Calculated properties

Crystal & Space group & Functional & Average volume per atom [Å3/atom] \\
\hline
PtEr$_{6}$I$_{10}$ & No. 2 & r2SCAN+rVV10 & 36.1 \\